First-principles data

Crystal, Space group, Case, Theory, Defect bond length d_B-N (shortest) [angstrom]
wurtzite GaN, P63mc, "B on Ga's site next to Cd on Ga's site, charge -1, C1 symmetry", RPBE at r2SCAN's lattice, 1.575